r2SCAN+rVV10 predicts that Br5 Ga1 H2 [P1, triclinic] has an electron density-of-states effective mass of 0.78 m₀, an effective conduction band density of states (300 K) of 1.7e+19 cm⁻³, an energy separation to the next conduction band of 1.73 eV, a hole effective mass of 3.7 m₀, a hole DOS mass m_dh of 4.9 m₀ and a N_v at 300 K of 2.7e+20 cm⁻³.
DFT-r2SCAN predicts that LaRhO3 [Cmcm] has an electron density-of-states effective mass of 5.1 m₀, an effective conduction band density of states (300 K) of 2.9e+20 cm⁻³, an energy separation to the next conduction band of 0.00 eV, a hole effective mass of 2.3 m₀, a hole DOS mass m_dh of 3.7 m₀ and a N_v at 300 K of 1.8e+20 cm⁻³.
DFT-r2SCAN predicts that langasite-type Sr3Ga3NbSi2O14 has an electron density-of-states effective mass of 2.3 m₀, an effective conduction band density of states (300 K) of 9e+19 cm⁻³, an energy separation to the next conduction band of 0.40 eV, a hole effective mass of 5.8 m₀, a hole DOS mass m_dh of 12 m₀ and a N_v at 300 K of 1.1e+21 cm⁻³.
DFT-r2SCAN predicts that Cs2 Cu4 Gd4 S9 [C2/m, monoclinic] has an electron density-of-states effective mass of 1.6 m₀, an effective conduction band density of states (300 K) of 4.9e+19 cm⁻³, an energy offset of the next same-spin conduction band of 0.59 eV, a hole effective mass of 1.7 m₀, a hole DOS mass m_dh of 1.8 m₀ and a N_v at 300 K of 6.1e+19 cm⁻³.
DFT-r2SCAN gives Al1 K1 Mo2 O8 [P-3m1, trigonal] an electron density-of-states effective mass of 14 m₀, an effective conduction band density of states (300 K) of 1.3e+21 cm⁻³, an energy separation to the next conduction band of 0.00 eV, a hole effective mass of 3.0 m₀, a hole DOS mass m_dh of 5.2 m₀ and a N_v at 300 K of 3e+20 cm⁻³.
DFT-r2SCAN predicts that pyrargyrite Ag3SbS3 has an electron density-of-states effective mass of 0.94 m₀, an effective conduction band density of states (300 K) of 2.3e+19 cm⁻³, an energy separation to the next conduction band of 0.45 eV, a hole effective mass of 0.53 m₀, a hole DOS mass m_dh of 0.55 m₀ and a N_v at 300 K of 1e+19 cm⁻³.
r2SCAN+U gives Ca3MgMnO6 [R-3c] an electron density-of-states effective mass of 8.8 m₀, an effective conduction band density of states (300 K) of 6.6e+20 cm⁻³, an energy offset of the next same-spin conduction band of 0.00 eV, a hole effective mass of 5.5 m₀, a hole DOS mass m_dh of 4.5 m₀ and a N_v at 300 K of 2.4e+20 cm⁻³.
r2SCAN+rVV10 predicts that C9H9ClO3 [P21, monoclinic] has an electron density-of-states effective mass of 8.5 m₀, an effective conduction band density of states (300 K) of 6.3e+20 cm⁻³, an energy separation to the next conduction band of 0.12 eV, a hole effective mass of 3.3 m₀, a hole DOS mass m_dh of 3.3 m₀ and a N_v at 300 K of 1.5e+20 cm⁻³.
r2SCAN+rVV10 predicts that Cl6 Li1 Rb1 Re1 [P-31c, trigonal] has an electron density-of-states effective mass of 13 m₀, an effective conduction band density of states (300 K) of 1.1e+21 cm⁻³, an energy offset of the next same-spin conduction band of 0.00 eV, a hole effective mass of 6.6 m₀, a hole DOS mass m_dh of 6.4 m₀ and a N_v at 300 K of 4.1e+20 cm⁻³.
DFT-r2SCAN gives LaPr2NdN4 [P2/m] an electron density-of-states effective mass of 0.40 m₀, an effective conduction band density of states (300 K) of 6.4e+18 cm⁻³, an energy separation to the next conduction band of 0.00 eV, a hole effective mass of 0.40 m₀, a hole DOS mass m_dh of 0.83 m₀ and a N_v at 300 K of 1.9e+19 cm⁻³.
DFT-r2SCAN gives O2 Se1 Sm2 [P-3m1, trigonal] an electron density-of-states effective mass of 0.98 m₀, an effective conduction band density of states (300 K) of 2.5e+19 cm⁻³, an energy separation to the next conduction band of 2.06 eV, a hole effective mass of 0.83 m₀, a hole DOS mass m_dh of 1.9 m₀ and a N_v at 300 K of 6.8e+19 cm⁻³.
r2SCAN+U+rVV10 predicts that Cl6 Cr1 In1 Pb1 [P312, trigonal] has an electron density-of-states effective mass of 4.5 m₀, an effective conduction band density of states (300 K) of 2.4e+20 cm⁻³, an energy offset of the next same-spin conduction band of 0.06 eV, a hole effective mass of 1.9 m₀, a hole DOS mass m_dh of 1.9 m₀ and a N_v at 300 K of 6.8e+19 cm⁻³.